DFT results

1. Li5Cl3Br2 in No. 166, (11-20) surface, 7.2 Å slab: DFT (LDA) electron affinity 2.03 eV